First-principles data

Formula; Case; Functional; Remark; Change in electron barrier height, ΔΦB,n (positive = higher EWF) [eV]
interstitial H in a TaN(001)/a-SiO2/TaN(001) stack with an excess of 4.0 O per nm²; 3.2 Å inside the electrode from interface 1, 8.0×10¹³ per cm²; r2SCAN; "one site in one model; only its sign was checked against measurements"; -0.07